| compound | symmetry | case | functional | result |
|---|---|---|---|---|
| trigonal Na2PdC2 | P-3m1, no. 164 | temp. 300 K | r2SCAN meta-GGA | upper cut-off frequency enclosing 90% of the integrated spectral thermal conductivity κ(ω) 382 1/cm |
| trigonal CsFe(SO4)2 | P-3, no. 147 | temp. 300 K | r2SCAN+U | upper cut-off frequency enclosing 50% of the integrated spectral thermal conductivity κ(ω) 56 1/cm |
| ytterbium gallium garnet (Yb3Ga5O12) | - | temp. 600 K | r2SCAN meta-GGA | upper cut-off frequency enclosing 50% of the integrated spectral thermal conductivity κ(ω) 45 1/cm; upper cut-off frequency enclosing 90% of the integrated spectral thermal conductivity κ(ω) 92 1/cm |
| CsCrP2S7 | C2 | at 300 K | r2SCAN meta-GGA | upper cut-off frequency enclosing 50% of the integrated spectral thermal conductivity κ(ω) 59 1/cm; upper cut-off frequency enclosing 90% of the integrated spectral thermal conductivity κ(ω) 252 1/cm |
| triclinic zinc molybdate | P-1, no. 2 | temp. 300 K | r2SCAN meta-GGA | upper cut-off frequency enclosing 90% of the integrated spectral thermal conductivity κ(ω) 180 1/cm |
| monoclinic dicesium uranyl tetrachloride | C2/m, no. 12 | temp. 300 K | r2SCAN+rVV10 | upper cut-off frequency enclosing 90% of the integrated spectral thermal conductivity κ(ω) 253 1/cm |
| cubic Sr6Al7O16 | I-43d, no. 220 | temp. 600 K | r2SCAN meta-GGA | upper cut-off frequency enclosing 50% of the integrated spectral thermal conductivity κ(ω) 42 1/cm; upper cut-off frequency enclosing 90% of the integrated spectral thermal conductivity κ(ω) 77 1/cm |
| monoclinic lithium copper pyrophosphate | C2/c, no. 15 | temp. 300 K | r2SCAN meta-GGA | upper cut-off frequency enclosing 90% of the integrated spectral thermal conductivity κ(ω) 207 1/cm |
| orthorhombic germania | Ama2, no. 40 | temp. 600 K | r2SCAN meta-GGA | upper cut-off frequency enclosing 50% of the integrated spectral thermal conductivity κ(ω) 63 1/cm; upper cut-off frequency enclosing 90% of the integrated spectral thermal conductivity κ(ω) 187 1/cm |
| monoclinic CaNiP4O12 | C2/c, no. 15 | temp. 300 K | r2SCAN+U | upper cut-off frequency enclosing 90% of the integrated spectral thermal conductivity κ(ω) 198 1/cm |
| tetragonal CaCrSi4O10 | P4/ncc, no. 130 | temp. 300 K | r2SCAN+U | upper cut-off frequency enclosing 50% of the integrated spectral thermal conductivity κ(ω) 101 1/cm |
| monoclinic copper metaphosphate | C2/c, no. 15 | temp. 300 K | r2SCAN meta-GGA | upper cut-off frequency enclosing 90% of the integrated spectral thermal conductivity κ(ω) 277 1/cm |
| α-quartz beryllium fluoride | P3121, no. 152 | temp. 300 K | r2SCAN meta-GGA | upper cut-off frequency enclosing 50% of the integrated spectral thermal conductivity κ(ω) 83 1/cm |
| monoclinic TeSe2 | P21, no. 4 | temp. 300 K | r2SCAN+rVV10 | upper cut-off frequency enclosing 50% of the integrated spectral thermal conductivity κ(ω) 33 1/cm; upper cut-off frequency enclosing 90% of the integrated spectral thermal conductivity κ(ω) 80 1/cm |
| BaAu2(SO4)4 | C2/m | at 600 K | r2SCAN meta-GGA | upper cut-off frequency enclosing 50% of the integrated spectral thermal conductivity κ(ω) 48 1/cm; upper cut-off frequency enclosing 90% of the integrated spectral thermal conductivity κ(ω) 678 1/cm |
| Bi2Cu5B4O14 | P-1 | at 300 K | r2SCAN meta-GGA | upper cut-off frequency enclosing 90% of the integrated spectral thermal conductivity κ(ω) 200 1/cm |
| cubic Mn3Cr4CmO12 | Im-3, no. 204 | temp. 300 K | r2SCAN+U | upper cut-off frequency enclosing 50% of the integrated spectral thermal conductivity κ(ω) 57 1/cm; upper cut-off frequency enclosing 90% of the integrated spectral thermal conductivity κ(ω) 311 1/cm |
| monoclinic MgCoP4O12 | C2/c, no. 15 | temp. 300 K | r2SCAN+U | upper cut-off frequency enclosing 90% of the integrated spectral thermal conductivity κ(ω) 212 1/cm |
| cubic YCu7O12 | Im-3, no. 204 | temp. 600 K | r2SCAN meta-GGA | upper cut-off frequency enclosing 50% of the integrated spectral thermal conductivity κ(ω) 68 1/cm; upper cut-off frequency enclosing 90% of the integrated spectral thermal conductivity κ(ω) 231 1/cm |
| β-copper pyrovanadate | - | temp. 300 K | r2SCAN meta-GGA | upper cut-off frequency enclosing 90% of the integrated spectral thermal conductivity κ(ω) 279 1/cm |
| monoclinic VSbO5 | C2/c, no. 15 | temp. 300 K | r2SCAN meta-GGA | upper cut-off frequency enclosing 50% of the integrated spectral thermal conductivity κ(ω) 75 1/cm; upper cut-off frequency enclosing 90% of the integrated spectral thermal conductivity κ(ω) 229 1/cm |